First-principles data

Task: estimate the PBEsol+U result for RbKMn2F6 (I-42m) (remark: not the ground state; doubtful: it includes the strain energy of another functional's geometry).
Answer: energy of mixing from KMnF3 and RbMnF3 in the I4/mcm structure 2.495 meV/atom